Computed values

Within PBEsol on HSE06 geometries, a C-on-O substitution adjacent to a W-on-Hf substitution in monoclinic HfO₂ [P2₁/c] (charge -1, spin 1/2, on the O site with 4 Hf at a mean 2.20 Å, about C1 symmetry, nucleus: O with 3 Hf at 2.06 to 2.10 Å and 1 W at 2.71 Å, 2.71 Å from the atom with the most spin) is found to have a ¹⁷O isotropic hyperfine coupling constant of -18.1 MHz, an anisotropic ¹⁷O hyperfine coupling constant b (A∥ = a + 2b) of -3.61 MHz, a quadrupolar coupling constant χ of oxygen-17 of 1.25 MHz and a N↑ − N↓ in the atom's Voronoi cell of 0.031 electrons.
Within HSE, La on Hf's site next to a vacancy of O in HfZrO4 [Pc] (polar orthorhombic phase, Hf and Zr in alternate (001) planes, charge +2, spin 1/2, on the O site with 2 Hf and 1 Zr at a mean 2.11 Å, about C1 symmetry, nucleus: O with 2 Hf at 2.14 to 2.20 Å, 1 Zr at 2.28 Å and 1 O at 2.33 Å, with the most spin) (remark: the defect's images may have set the spin's place) is found to have a ¹⁷O isotropic hyperfine coupling constant of -54.4 MHz, an anisotropic ¹⁷O hyperfine coupling constant b (A∥ = a + 2b) of -100 MHz, a quadrupolar coupling constant χ of oxygen-17 of -10.2 MHz, an asymmetry parameter of the electric-field-gradient (EFG) tensor of 0.05, a N↑ − N↓ in the atom's Voronoi cell of 0.637 electrons and a net s-electron spin within the atom's projector augmented-wave sphere of 0.011 electrons.
A Mg-on-Zr substitution adjacent to a Ta-on-Zr substitution in monoclinic ZrO₂ [P2₁/c] (charge 0, spin 1/2, about C1 symmetry, nucleus: O with 3 Zr at 2.03 to 2.18 Å, 2.92 Å from the atom with the most spin) was studied in DD-PBE0 on HSE06 geometries (remark: this charge is never the stable one), where its ¹⁷O isotropic hyperfine coupling constant equals -3.69 MHz, its anisotropic ¹⁷O hyperfine coupling constant b (A∥ = a + 2b) equals -4.69 MHz, its quadrupolar coupling constant χ of oxygen-17 equals -0.89 MHz and its N↑ − N↓ in the atom's Voronoi cell equals 0.026 electrons.
Within DD-PBE0 on HSE06 geometries, a Co-on-La substitution in A-La₂O₃ (charge +1, spin 5/2, about C3v symmetry, nucleus: O with 1 Co at 1.84 Å and 3 La at 2.40 Å, 1.84 Å from the atom with the most spin) is found to have a ¹⁷O isotropic hyperfine coupling constant of -13.2 MHz, an anisotropic ¹⁷O hyperfine coupling constant b (A∥ = a + 2b) of -5.14 MHz, a quadrupolar coupling constant χ of oxygen-17 of -3.60 MHz and a N↑ − N↓ in the atom's Voronoi cell of 0.336 electrons.
A F-on-O substitution adjacent to a Ga-on-Mg substitution in rocksalt MgO (charge +1, spin 1/2, about C4v symmetry, nucleus: O with 6 Mg at 2.07 to 2.14 Å, 3.67 Å from the atom with the most spin, mean of 4 alike) was studied in HSE (remark: this charge is never the stable one), where its ¹⁷O isotropic hyperfine coupling constant equals -4.78 MHz, its anisotropic ¹⁷O hyperfine coupling constant b (A∥ = a + 2b) equals -0.51 MHz, its quadrupolar coupling constant χ of oxygen-17 equals -0.32 MHz, its asymmetry parameter of the electric-field-gradient (EFG) tensor equals 0.76, its N↑ − N↓ in the atom's Voronoi cell equals 0.003 electrons and its net s-electron spin within the atom's projector augmented-wave sphere equals 0.001 electrons.
Within PBEsol on HSE06 geometries, a C-on-Al substitution adjacent to an Y-on-Al substitution in alpha-Al₂O₃ (charge +2, spin 1/2, about C1 symmetry, nucleus: O with 4 Al at 1.88 to 2.05 Å, 2.34 Å from the atom with the most spin) is found to have a ¹⁷O isotropic hyperfine coupling constant of -22.4 MHz, an anisotropic ¹⁷O hyperfine coupling constant b (A∥ = a + 2b) of -36.3 MHz, a quadrupolar coupling constant χ of oxygen-17 of -1.68 MHz and a N↑ − N↓ in the atom's Voronoi cell of 0.225 electrons.
Within DD-PBE0 on HSE06 geometries, a Ru-on-Ti substitution in tetragonal SrTiO₃ (charge 0, spin 1, about C1 symmetry, nucleus: O with 1 Ti at 1.89 Å, 1 Ru at 2.00 Å and 3 Sr at 2.68 to 2.78 Å, 2.0 Å from the atom with the most spin) (remark: some of the distortion may be the host's own) is found to have a ¹⁷O isotropic hyperfine coupling constant of 0.26 MHz, an anisotropic ¹⁷O hyperfine coupling constant b (A∥ = a + 2b) of -2.85 MHz, a quadrupolar coupling constant χ of oxygen-17 of -3.71 MHz and a N↑ − N↓ in the atom's Voronoi cell of 0.033 electrons.
Within HSE, F on O's site next to P on Si's site in HfSiO4 [I41/amd] (charge +1, spin 1/2, about Cs symmetry, nucleus: O with 1 P at 1.54 Å and 2 Hf at 2.20 to 2.41 Å, 1.54 Å from the atom with the most spin, mean of 2 alike) (remark: this charge is never the stable one) is found to have a ¹⁷O isotropic hyperfine coupling constant of -36.0 MHz, an anisotropic ¹⁷O hyperfine coupling constant b (A∥ = a + 2b) of -16.1 MHz, a quadrupolar coupling constant χ of oxygen-17 of -5.32 MHz, an asymmetry parameter of the electric-field-gradient (EFG) tensor of 0.46, a N↑ − N↓ in the atom's Voronoi cell of 0.088 electrons and a net s-electron spin within the atom's projector augmented-wave sphere of 0.004 electrons.
Tc on Si's site in α-quartz SiO2 [P3221] (charge +1, spin 1, about C2 symmetry, nucleus: O with 2 Si at 1.60 to 1.62 Å, 4.1 Å from the atom with the most spin, mean of 2 alike) was studied in DD-PBE0 on HSE06 geometries, where its ¹⁷O isotropic hyperfine coupling constant equals -0.68 MHz, its anisotropic ¹⁷O hyperfine coupling constant b (A∥ = a + 2b) equals -0.29 MHz, its quadrupolar coupling constant χ of oxygen-17 equals -5.34 MHz and its N↑ − N↓ in the atom's Voronoi cell equals 0.002 electrons.
Within DD-PBE0 on HSE06 geometries, Ge on Y's site next to a vacancy of Y in cubic Y2O3 [Ia-3] (charge -1, spin 1/2, on the Y site with 6 O at a mean 2.28 Å and the Y site with 6 O at a mean 2.28 Å, about C1 symmetry, nucleus: O with 1 Ge at 1.81 Å and 3 Y at 2.49 to 2.67 Å, 2.68 Å from the atom with the most spin) (remark: this charge is never the stable one) is found to have a ¹⁷O isotropic hyperfine coupling constant of -11.3 MHz, an anisotropic ¹⁷O hyperfine coupling constant b (A∥ = a + 2b) of -10.2 MHz, a quadrupolar coupling constant χ of oxygen-17 of -6.55 MHz and a N↑ − N↓ in the atom's Voronoi cell of 0.055 electrons.
Within HSE, Au on Ga's site in InGaZnO4 [P2/m] (Ga and Zn ordered in rows, charge -1, spin 1/2, about Cs symmetry, nucleus: O with 1 Ga at 1.91 Å, 2 Zn at 2.03 Å and 1 Au at 2.14 Å, 2.14 Å from the atom with the most spin) is found to have a ¹⁷O isotropic hyperfine coupling constant of -52.0 MHz, an anisotropic ¹⁷O hyperfine coupling constant b (A∥ = a + 2b) of -19.2 MHz, a quadrupolar coupling constant χ of oxygen-17 of -2.02 MHz, an asymmetry parameter of the electric-field-gradient (EFG) tensor of 0.88, a N↑ − N↓ in the atom's Voronoi cell of 0.113 electrons and a net s-electron spin within the atom's projector augmented-wave sphere of 0.007 electrons.
Within r2SCAN on HSE06 geometries, a Be-on-Ga substitution adjacent to a Zr-on-Ga substitution in beta-Ga₂O₃ [C2/m] (charge +1, spin 1/2, on the Ga site with 4 O at a mean 1.84 Å and the Ga site with 6 O at a mean 2.00 Å, about C1 symmetry, nucleus: O with 1 Be at 1.87 Å and 2 Ga at 2.11 Å, with the most spin) (remark: in a test radical the isotropic part was over 25% off the all-electron value) is found to have a ¹⁷O isotropic hyperfine coupling constant of -102 MHz and an anisotropic ¹⁷O hyperfine coupling constant b (A∥ = a + 2b) of -124 MHz.
A N-on-O substitution adjacent to a Ti-on-In substitution in c-In₂O₃ (charge +1, spin 1/2, on the In site with 6 O at a mean 2.19 Å, about C1 symmetry, nucleus: O with 3 In at 2.12 to 2.25 Å and 1 Ti at 2.14 Å, 2.58 Å from the atom with the most spin) was studied in HSE (remark: this charge is never the stable one), where its ¹⁷O isotropic hyperfine coupling constant equals -32.6 MHz, its anisotropic ¹⁷O hyperfine coupling constant b (A∥ = a + 2b) equals -15.9 MHz, its quadrupolar coupling constant χ of oxygen-17 equals -2.07 MHz, its asymmetry parameter of the electric-field-gradient (EFG) tensor equals 0.12, its N↑ − N↓ in the atom's Voronoi cell equals 0.093 electrons and its net s-electron spin within the atom's projector augmented-wave sphere equals 0.005 electrons.
A Li-on-Zn substitution adjacent to an O-site vacancy in B4 ZnO (charge 0, spin 1/2, about Cs symmetry, nucleus: O with 4 Zn at 1.94 to 2.00 Å, 3.22 Å from the atom with the most spin, mean of 2 alike) was studied in r2SCAN on HSE06 geometries (remark: this charge is never the stable one; in a test radical the isotropic part was over 25% off the all-electron value), where its ¹⁷O isotropic hyperfine coupling constant equals -23.4 MHz and its anisotropic ¹⁷O hyperfine coupling constant b (A∥ = a + 2b) equals -5.32 MHz.
Within HSE, an Os-on-Ti substitution in rutile TiO₂ (charge -1, spin 1/2, about C2h symmetry, nucleus: O with 2 Ti at 1.94 to 1.95 Å and 1 Os at 2.00 Å, 2.0 Å from the atom with the most spin, mean of 2 alike) is found to have a ¹⁷O isotropic hyperfine coupling constant of 2.36 MHz, an anisotropic ¹⁷O hyperfine coupling constant b (A∥ = a + 2b) of -5.25 MHz, a quadrupolar coupling constant χ of oxygen-17 of -3.17 MHz, an asymmetry parameter of the electric-field-gradient (EFG) tensor of 0.36, a N↑ − N↓ in the atom's Voronoi cell of 0.043 electrons and a p-projected spin magnetization within the atom's PAW sphere of 0.018 electrons.